Calculated properties

| compound | case | functional | remark | result |
|---|---|---|---|---|
| amorphous indium gallium zinc oxide with an atomic ratio of In:Ga:Zn = 1:3:6 | H atom (neighbours Zn at 1.62 Å (which has 3 O), Zn at 1.69 Å (3 O); nearest O at 2.41 and 2.56 Å) at an O vacancy holding one H (charge -1; as H on metal; the missing O was bonded to 1 Ga and 2 Zn; nearest metals Ga at 1.5 Å, Zn at 1.7 Å, Zn at 1.8 Å, Zn at 2.7 Å and Ga at 3.3 Å) | HSE06 on r²SCAN geometries | such values missed their lab check, which had only other elements; a learned potential made the glass; metals trap two of the electrons, and in HSE06 such forms are almost never as stable as charge +1 | ²H C_Q 0.078 MHz; η (EFG) 0.29 |
| gas-phase dissociative electron attachment e⁻ + GeCl2(OMe) → GeCl(OMe)⁻ + Cl | - | PBE0-D3(BJ)//ωB97X-D3(BJ) | not checked against measurements | 0 K thermochemical threshold energy 1.10 eV |